According to LAK, L11 NiCu (R-3m) (remark: doubtful: it includes the strain energy of another functional's geometry) has a formation energy of 0.12 eV per atom.
At the TPSS level, Hf2Zr3O10 (R-3m) (remark: doubtful: it includes the strain energy of another functional's geometry) shows a formation energy of -3.50 eV per atom.
At the SevenNet-0 (machine-learned potential) level, Sn2CO6 (C222) shows a formation energy of -1.15 eV per atom.
According to PBEsol+D3, Al3P2As (Imm2) has a formation energy of -0.53 eV per atom.
At the r²SCAN level, Ni2GeSi (P21) (remark: doubtful: it includes the strain energy of another functional's geometry) shows a formation energy of -0.20 eV per atom.
At the PET-OMat-S (machine-learned potential) level, lithium indium chloride (LiInCl2) (P4/mmm) shows a formation energy of -1.26 eV per atom.
At the SevenNet-l3i5 (machine-learned potential) level, tantalum oxide (Ta2O5) (Pmmn) shows a formation energy of -2.84 eV per atom. Experiment gives Ta2O5 (phase not stated) a formation enthalpy of -2090 kJ/mol, or -3.09 eV/atom (298 K).
According to DFT-LDA, GaAlAsSb (P3m1) has a formation energy of -0.21 eV per atom.
At the PET-OMAD-S (machine-learned potential) level, MoReSTe3 (P3m1) (remark: doubtful: it includes the strain energy of another functional's geometry) shows a formation energy of -0.10 eV per atom.
At the GGA-PBEsol level, potassium lanthanum tin oxide (KLaSn2O6) (P4/mmm) shows a formation energy of -2.24 eV per atom.
According to SCAN, potassium zinc telluride (K6ZnTe4) (P63mc) (remark: doubtful: it includes the strain energy of another functional's geometry) has a formation energy of -1.10 eV per atom.
At the MACE-MPA-0 (machine-learned potential) level, TiWC2 (Pmm2) shows a formation energy of -0.26 eV per atom.
At the PET-OMat-S (machine-learned potential) level, Y4Sc2InGaN8 (Pm) shows a formation energy of -1.30 eV per atom.
According to GGA-PBE, the Co-Fe compound CoFe (R-3m) (optimized from the CuPt prototype) has a formation energy of 0.06 eV per atom.
According to GGA-PBE, the La-Mn-In compound La5Mn3In2 (I213) has a formation energy of 0.02 eV per atom.
At the MACE-MPA-0 (machine-learned potential) level, BaSeO4 (F-43m) shows a formation energy of -1.65 eV per atom. Experiment gives BaSeO4 (Pnma) a formation enthalpy of -280 kcal/mol (298 K).